Computed values

| crystal | symmetry | theory | result |
|---|---|---|---|
| hexagonal Mn2PbP2 | P63/mmc, No. 194 | rev-vdW-DF2 | N(E) within ~0.2 eV of E_F 0.641 states/eV per atom; DOS spin polarization near E_F -35.28 %; largest local spin magnetic moment μ_spin 2.286 μB |
| trigonal CoNiAs2 | P-3m1, No. 164 | PW91 | N(E) within ~0.2 eV of E_F 0.674 states/eV per atom; average band velocity magnitude at E_F 4.378 10⁵ m/s |